orthorhombic WRuO₄ (#65), under biaxial strain of +1.2% in the (001) plane by DFT-PBE => V/N 11 A^3/atom